Task: estimate the r2SCAN+rVV10 result for Nb4InBi (I4mm).
Answer: average volume per atom 21.5 Å³/atom

Task: estimate the r2SCAN result for thallium molybdenum oxide (Tl2MoO6) (P321, no. 150).
Answer: mass density 8.38 g/cm³, ΔE vs. competing phases 60 meV per atom and cohesive energy of the solid 4.28 eV atom⁻¹

Q: What does r2SCAN+D4 give for yttrium carbide (YC7) (C2/m, no. 12)?
A: The K0 is 149 GPa.

Task: estimate the HSE06 result for Y2Zr4C5ClF (R3m, no. 160).
Answer: theoretical energy band gap 0.00 eV

Task: estimate the HSE06 result for Li4CdGe2TeS6 (Cc, no. 9).
Answer: theoretical lowest direct bandgap 3.44 eV and theoretical fundamental gap including spin–orbit effects 3.29 eV

Task: estimate the r2SCAN result for the (010) surface of Cu5Mo4O12 (C2/m).
Answer: surface energy per unit area 0.81 J m⁻²

Task: estimate the HSE06 result for Li3NdOTeSe (P4/nmm, no. 129) (remark: 4f levels left out).
Answer: theoretical energy band gap 2.67 eV

Q: What does PBEsol give for HfNb3Ge4Sb3Te (P4mm, no. 99)?
A: The K0 is 125 GPa.

Task: estimate the r2SCAN result for a (131)-oriented surface of niobium gallium silicide (Nb3GaSi5) (C2, no. 5).
Answer: surface energy per unit area 2.00 J m⁻²

Q: What does r2SCAN give for BiNb2O6 (R3)?
A: The E_f is -2.35 eV atom⁻¹.

Task: estimate the PBEsol result for BaLaMgSbO6 (Pc, no. 7).
Answer: theoretical lowest direct bandgap 3.41 eV and theoretical fundamental gap including spin–orbit effects 3.32 eV

Q: What does HSE06 give for cesium rubidium cadmium chloride (CsRb3Cd4Cl12) (Pm, no. 6)?
A: The theoretical lowest direct bandgap is 3.49 eV and the theoretical fundamental gap including spin–orbit effects is 3.48 eV.

Task: estimate the r2SCAN result for TiTa2CO2 (Amm2).
Answer: average volume per atom 11.4 Å³/atom

Task: estimate the r2SCAN result for a (10-10)-oriented surface of gallium aluminum phosphide (GaAl3P4) (P3m1, no. 156).
Answer: surface energy per unit area 0.89 J m⁻²

Q: What does r2SCAN give for the Ba-Pt-Zn compound Ba3Pt4Zn4 (I-43m, no. 217)?
A: The mass density is 9.59 g/cm³, the cohesive energy of the solid is 3.86 eV atom⁻¹ and the DOS at the Fermi level is 0.288 per eV per atom.

Q: What does r2SCAN give for silver osmium oxide (AgOsO3) (F-43m, no. 216)?
A: The maximum atomic magnetic moment μ_max is 1.00 Bohr magnetons, the saturation magnetization is 0.00 T, the unsigned degree of spin polarisation at EF is 0.00 % and the magnetic energy difference ΔE = E_other − EFM (lowest-energy other order) is -114.1 meV per magnetic atom.

Q: What does r2SCAN+rVV10 give for cesium magnesium sulfide (Cs2Mg2S3) (C2/m, no. 12)?
A: The E_f is -1.54 eV atom⁻¹.

Task: estimate the r2SCANh result for BiCu15CdZn8Ge7S32 (P1, no. 1).
Answer: E_f -0.59 eV atom⁻¹

Q: What does G0W0@r2SCAN give for BaZnAsF (P4/nmm, no. 129) (start: r²SCAN)?
A: The smallest vertical quasi-particle gap at the G₀W₀ level with an r²SCAN reference is 1.31 eV and the difference between the direct and fundamental band gaps (G0W0 from r2SCAN) is 0.00 eV.

Task: estimate the r2SCAN+rVV10 result for Sc2TeS (R3m, no. 160).
Answer: net magnetic moment μ 0.00 Bohr magnetons per atom

Task: estimate the r2SCAN+U result for CuMg4O5 (P21/m).
Answer: average volume per atom 9.4 Å³/atom

Q: What does r2SCAN+rVV10 give for the Ta-W compound TaW3 (Fm-3m, no. 225)?
A: The E_f is -0.09 eV atom⁻¹.

Q: What does r2SCAN give for a (10-10)-oriented surface of Sc-Hf-Os compound Sc3HfOs8 (P3m1, no. 156)?
A: The surface energy per unit area is 2.75 J m⁻².

Q: What does r2SCAN+U give for PtMoO4 (I-4)?
A: The mass density is 6.20 g/cm³.